DFT results

Task: estimate the r2SCAN result for NaCrAs in #129.
Answer: cell volume per atom 19.6 Å3/atom

Task: estimate the G0W0 from r²SCAN result for LiSrLa3MnO8 in #38.
Answer: minimum spin-conserving direct band gap (r2SCAN+G0W0) 3.93 eV, energy separation between spin-up and spin-down conduction band edges from one-shot GW on r2SCAN 0.00 eV, G0W0 quasiparticle band gap (r2SCAN starting point) 3.91 eV and energy separation between the spin-up and spin-down valence band maxima in single-shot GW starting from r2SCAN 0.00 eV